monoclinic InGa$_{2}$Al$_{2}$As$_{4}$P (Cm) | DFT-PBE | formation energy per atom: -0.39 eV atom⁻¹
trigonal Ni$_{2}$In$_{3}$ (P-3m1), (0001) facet, 15.9 Å film | WC (remark: doubtful: it includes the strain energy of another functional's geometry) | surface energy: 1.21 J/m^2